DFT results

At the PBE0-D3(BJ)//ωB97X-D3(BJ) level, the gas-phase dissociative electron attachment e⁻ + Si(OH)(OtBu) → Si(OtBu) + OH⁻ (remark: not checked against measurements) shows a thermodynamic threshold (T = 0 K) of 3.53 eV.